Crystal; Case; Theory; Remark; Switching barrier [meV per 8-atom cell]
single-layer TiOBr2 with the NbOI2-type structure; uniform polarization reversal at fixed lattice; HSE06 on r2SCAN+rVV10 geometries; "not checked against measurements; not at this method's own saddle"; 151.19